DFT results

single-atom Cl adsorbate on the Rh(100) facet / rev-vdW-DF2 / d_min(Cl–Rh), adsorbate Cl to surface Rh 2.51 angstrom